{"compound": "TiMoNiAu", "space_group": "P4mm", "method": "DFT-LDA", "volume [Å³ per atom]": 14.2}
{"compound": "TiFeNiSi2", "space_group": "I-4m2", "method": "MACE-MPA-0 (machine-learned potential)", "shear modulus (Hill average) [GPa]": 80.10, "Young's modulus (Hill average) [GPa]": 209.2, "elastic constant C11 [GPa]": 244.0, "elastic constant C12 [GPa]": 140.6, "elastic constant C13 [GPa]": 141.9, "elastic constant C33 [GPa]": 284.3}
{"compound": "Cu2Al2SeS3", "space_group": "C2", "system": "ε_[010] = +1%, uniaxial", "method": "PET-OMAD-S (machine-learned potential)", "lowest optical phonon at the zone centre (negative if imaginary) [cm⁻¹]": 66.47}
{"compound": "Sn2Pb5Si", "space_group": "R3m", "method": "DFT (PBEsol)", "density of states within about 0.4 eV of the Fermi level [states/eV per atom]": 0.251, "highest zone-centre vibration of the computed cell [cm⁻¹]": 263.3}
{"compound": "ScGaAl2N4", "space_group": "R3m", "system": "(0001)-plane biaxial strain: +2.25%", "method": "DFT (PBEsol)", "energy relative to the unstrained cell [meV/atom]": 13.27, "mean in-plane stress, positive in tension [GPa]": 8.108}
{"compound": "PbGe9", "space_group": "R3m", "method": "MACE-MPA-0 (machine-learned potential)", "shear modulus (Hill average) [GPa]": 30.35, "Young's modulus (Hill average) [GPa]": 78.45, "elastic constant C11 [GPa]": 109.2, "elastic constant C12 [GPa]": 41.39, "elastic constant C13 [GPa]": 37.31, "elastic constant C33 [GPa]": 115.9}
{"compound": "AuBSe2", "space_group": "I-42d", "method": "mBJ", "mean electron mass [electron masses]": 0.14}
{"compound": "BaCu2O2", "space_group": "I41/amd", "method": "hybrid DFT (HSE06)", "calculated band gap [eV]": 2.61}
{"compound": "SnPtS2Te2", "space_group": "P3m1", "method": "rev-vdW-DF2", "calculated band gap [eV]": 0.00}
{"compound": "In4SSe", "space_group": "C2/m", "system": "(001)-plane biaxial strain: +1%", "method": "DFT (r2SCAN)", "remark": "without LO-TO splitting", "top optical phonon [cm⁻¹]": 169}
{"compound": "Y6InBiO2", "space_group": "Fm-3m", "method": "hybrid DFT (HSE06)", "volume [Å³ per atom]": 21.8}
{"compound": "NaLiHg2I6", "space_group": "Cm", "method": "DFT (r2SCAN)", "energy of formation [eV per atom]": -0.91}